First-principles data

Calculations on fluorite-type LuH2 in Fm-3m (-0.5% biaxial strain in the (111) plane) with GGA-PBEsol yield a density of states within about 0.2 eV of the Fermi level of 0.191 states/eV per atom, a mean Fermi velocity of 7.213 10⁵ m/s, an energy relative to the unstrained cell of 0.469 meV/atom and a mean in-plane stress, positive in tension of -1.178 GPa.
Calculations on orthorhombic Pt2GaSb in Pmn21, orthorhombic with MS2 yield a density of states within about 0.2 eV of the Fermi level of 0.253 states/eV per atom.
With r²SCAN, we obtain for orthorhombic Pb3Sb in Pmmm, orthorhombic a density of states within about 0.2 eV of the Fermi level of 0.547 states/eV per atom.
Calculations on PtNiSi2 in Pmc21 (+2% biaxial strain in the (010) plane, other dimensions held) with GGA-PBEsol yield a density of states within about 0.2 eV of the Fermi level of 0.242 states/eV per atom.
With GGA-PBEsol, we obtain for hexagonal CdIn2GeO6 in P-6m2, hexagonal a density of states within about 0.2 eV of the Fermi level of 0.089 states/eV per atom.
Calculations on orthorhombic IrNiGeSi in Pmn21, orthorhombic with vdW-DF2 yield a density of states within about 0.2 eV of the Fermi level of 0.181 states/eV per atom.
With GGA-PBE, we obtain for rhombohedral Mn3FeSi4 in R3, rhombohedral (ε = +2% along [0001], all other strain components zero) a density of states within about 0.2 eV of the Fermi level of 0.734 states/eV per atom, a spin polarisation near the Fermi level of -53.15 %, a largest spin moment on one atom of 0.908 μB and a uniaxial stress, positive in tension of 7.420 GPa.
With GGA-PBEsol, we obtain for Zr2AlN MAX phase a density of states within about 0.2 eV of the Fermi level of 0.384 states/eV per atom.